compound, symmetry, method, result
MnPbF₄, Fdd2, a study of an altermagnet's splitting in HSE06 (with PBE+U's k-mesh correction), average altermagnetic splitting ⟨ΔE⟩ from HSE06 0.030 eV
ThOCN₂, C2/m, r²SCAN, atomic volume 15.0 Å³/atom